corundum-type In2O3 in R-3c (+1.5% uniaxial strain along [0001]) was studied in PBEsol, where its mean electron effective mass equals 0.15 m_e. Experiment gives unstrained In2O3 (cubic, Ia-3) an electron mass of 0.3 m_e. Within BLYP, Pd₂Pt₂GeSi in P6̄m2 (remark: doubtful: it includes the strain energy of another functional's geometry) is found to have a formation energy of -0.06 eV/atom.